DFT results

tin(IV) oxide (SnO2) (space group Cc); DFT-r2SCAN; E_f -1.39 eV per atom; vs experiment: SnO2 (rutile, P42/mnm): formation enthalpy = -2.006 eV/atom